Computed values

Cd2HgSeTe2 [Cm], (010) surface, 6.8 Å film by GGA-PBEsol → calculated band gap 1.22 eV
MgBeZnTe₃ [P3m1, #156] by MACE-MPA-0 (machine-learned potential) → second-order elastic constant C44 14.80 GPa, Hill-averaged Poisson ratio 0.328, longitudinal wave speed cL in a polycrystal 4.078 km s⁻¹, transverse acoustic velocity vT in polycrystalline form 2.062 km s⁻¹, elastic Debye temperature θD 224.6 K
La₂Pd₄GeAs₃ [C222, #21], phosphorus-for-arsenic substitution (5-fold site), 1 in 9 by GGA-PBEsol → substitution energy E_sub -0.30 eV
CaC₁₂ [P6/mmm, #191] by DFT-LDA (remark: doubtful: it includes the strain energy of another functional's geometry) → enthalpy of formation -0.04 eV per atom